- zircon-type LuPO4, under an applied pressure of 6 GPa: HSEsol computed minimum vertical band gap 8.187 eV; vs lab value: LuPO4 (I41/amd) at ambient pressure: band gap 8.27 eV (approximate)
- orthorhombic ordered Sn0.125Si0.875 in Cmm2: r2SCANh computed minimum vertical band gap 0.812 eV
- Cu2GaAlO4 in P-3m1: HSE06 computed minimum vertical band gap 3.928 eV
- 2H-CrS2 in P63/mmc, +1.8% shear strain between [11-20] and [0001]: TASK computed minimum vertical band gap 1.123 eV
- Sr3SSe2 in P-3m1, -0.5% uniaxial strain along [1-100]: HISS computed minimum vertical band gap 4.091 eV, strain energy per atom 0.163 meV atom⁻¹, uniaxial tensile stress (negative in compression) -0.354 GPa
- monoclinic ScGaSe2O6F2 in Pm, constrained to the LuScSe2O6F2 lattice: OFR2 computed minimum vertical band gap 2.991 eV
- tetragonal ordered Mg0.5Cd0.25Zn0.25O in P-4m2: sX-LDA computed minimum vertical band gap 2.781 eV
- CsNaPH in P3m1, at 2 GPa: HSE06 computed minimum vertical band gap 2.351 eV
- hexagonal KLiSe in P-6m2, constrained to the KLiS lattice: QSGW computed minimum vertical band gap 4.794 eV
- SrGe5Te6 in C2/m: HSE06 computed minimum vertical band gap 1.177 eV
- rhombohedral Al7P2As5 in R3m: HSE06 computed minimum vertical band gap 2.975 eV
- trigonal Sr2MgTe3 in P-3m1: LDA computed minimum vertical band gap 2.100 eV